DFT results

[DD-PBE0] one F atom replacing one O atom in amorphous In-Ga-Zn oxide (In:Ga:Zn atomic ratio 1:2:1), oxygen site, nearest neighbors in the defect-free cell: Zn 1.99 Å, In 2.16 Å, Ga 2.18 Å, In 2.23 Å (remark: a learned potential made the glass; not checked against measurements; one site in one model): ΔE for filling V_O with ½F2 (q = 0 → +1, E_F = E_CBM, negative if favorable) = -4.24 eV, ΔE for filling V_O with ½F2 (q = +2 → +1, E_F = E_CBM, negative if favorable) = -5.90 eV
[DD-PBE0] nitrogen substituting for oxygen in amorphous InGaZnO4 with a low density of 5.53 g/cm³, where the removed O had bonds to Zn (1.82 Å), Ga (1.90 Å) and In (2.21 and 2.49 Å) (remark: a learned potential made the glass; not checked against measurements, and a related check on crystals missed; one site in one model): ΔE for filling V_O with ½N2 (q = 0 → -1, E_F = E_CBM, negative if favorable) = -0.83 eV, ΔE for filling V_O with ½N2 (q = +2 → -1, E_F = E_CBM, negative if favorable) = -2.12 eV
[HSE06 (relaxed in HSE06)] N on O's site in amorphous Ga-Zn oxide (Ga:Zn = 1:1), at an O site originally bonded to Ga at 1.84 Å, Ga at 1.86 Å, Zn at 1.94 Å (remark: a learned potential made the glass; not checked against measurements, and a related check on crystals missed; one site in one model): ΔE for filling V_O with ½N2 (q = 0 → -1, E_F = E_CBM, negative if favorable) = 0.30 eV, ΔE for filling V_O with ½N2 (q = +2 → -1, E_F = E_CBM, negative if favorable) = -0.89 eV
[HSE] one F atom replacing one O atom in amorphous In-Ga-Zn oxide (In:Ga:Zn atomic ratio 10:1:1), In–O bond distances of 2.07, 2.10 and 2.16 Å at this oxygen site before the defect is introduced (remark: a learned potential made the glass; not checked against measurements; one site in one model): ΔE for filling V_O with ½F2 (q = 0 → +1, E_F = E_CBM, negative if favorable) = -4.86 eV, ΔE for filling V_O with ½F2 (q = +2 → +1, E_F = E_CBM, negative if favorable) = -4.20 eV